Calculated properties

At the PET-OMat-S (machine-learned potential) level, Ti2WNiSi4 [Pm, #6] (-1.2% isotropic strain within the (001) plane) shows a mean atomic volume of 13.9 Å³/atom.